DFT results

We ran rev-vdW-DF2 on OH adsorbed on Al-terminated Ni2Al3(10-11) and found that its net charge of the adsorbed species by Bader analysis is -0.94 e, its work function shift on adsorption at 1 adsorbate per 1.21 nm² is -0.14 eV and its largest harmonic frequency of the adsorbed species is 3603 cm-1.
We ran rev-vdW-DF2 on Ir(EtCp)(CO)2 adsorbed on Ir(111) precovered with 5.6 NH per nm² (1.61 nm² cell) (remark: the layer rearranges into a higher form than its reference, and a lower one may exist; an adsorbate's ring lies on the surface, and has nearly left its metal; the layer has a lower arrangement that the search missed; the search may have missed a lower arrangement of the layer) and found that its net charge of the adsorbed species by Bader analysis is -0.54 e, its ΔΦ (after minus before adsorption) is 0.30 eV and its largest harmonic frequency of the adsorbed species is 3012 cm-1.
We ran r2SCAN+rVV10 on SiH3(NMe2) adsorbed on bare tetragonal SrTiO3(001), TiO2-ended (coverage 0.83 per nm², intact) (remark: the real surface's reconstruction is left out) and found that its net charge of the adsorbed species by Bader partitioning is 0.29 e and its ΔE_vac on adsorption is -0.04 eV.
We ran rev-vdW-DF2 on HCOO on Cp-precovered Ru(0001) (1.3 Cp/nm²) (1.59 nm² cell) and found that its net charge of the adsorbed species by Bader analysis is -0.63 e, its ΔΦ (after minus before adsorption) is -0.13 eV and its largest harmonic frequency of the adsorbed species is 2938 cm-1.
We ran rev-vdW-DF2 on TiBr4 adsorbed on Al-terminated γ-TiAl(110) precovered with 6.6 C2H5 per nm² (1.37 nm² cell) (remark: the surface itself rearranges; the program warned about an electronic state; may include a further rebuilding of the surface) and found that its net charge of the adsorbed species by Bader analysis is -0.17 e, its ΔΦ (after minus before adsorption) is 0.59 eV and its largest harmonic frequency of the adsorbed species is 378 cm-1.
When adsorbed W(CO)6 on rutile SnO2(110) after fluorination to 4.7 terminal plus 4.7 bridging F per nm² (coverage 0.78 per nm², intact) is calculated with r2SCAN+rVV10 (remark: the gap nearly closes, so it's sensitive to the cell and method), the net charge of the adsorbed species by Bader partitioning is 0.26 e and the ΔE_vac on adsorption is -1.19 eV.
When SiH2Cl2 adsorbed on Pt(111), with a quarter layer of O in fcc hollows (2×2) (coverage 0.94 per nm², intact) is calculated with r2SCAN+rVV10 (remark: at best metastable, as a reacted form is lower in r2SCAN+rVV10), the net charge of the adsorbed species by Bader partitioning is 0.12 e and the change in surface work function due to the adsorbate is -0.46 eV.
We ran r2SCAN+rVV10 on Hf(NMe2)4 adsorbed on Ge(111), with one H on each top Ge atom (coverage 0.80 per nm², intact) and found that its net charge of the adsorbed species by Bader partitioning is -0.01 e and its ΔE_vac on adsorption is -0.22 eV.